wurtzite AlN with In on 16.7% of the cation sites, with the dopants filling whole columns along c, stress-free, Al40In8N48 cell by DFT (r2SCAN) -> longitudinal sound velocity v_33^D 9.58 km/s
wurtzite GaN containing 16.7 at.% boron relative to total cations, (0001) film, -2% epitaxial strain, one Ga40B8N48 SQS supercell by DFT (LDA) (remark: not checked against measurements) -> longitudinal sound velocity v_33^D 8.36 km/s
GaN (wurtzite), Mg content 12.5% and Si content 12.5% of cation sites, stress-free, Ga36Mg6Si6N48 SQS supercell, one configuration by DFT (r2SCAN) (remark: not checked against measurements) -> longitudinal sound velocity v_33^D 8.32 km/s
wurtzite GaN with Nd on 8.33% of the cation sites, stress-free, one quasi-random Ga44Nd4N48 cell by r2SCAN+rVV10 (remark: not checked against measurements) -> longitudinal sound velocity v_33^D 7.44 km/s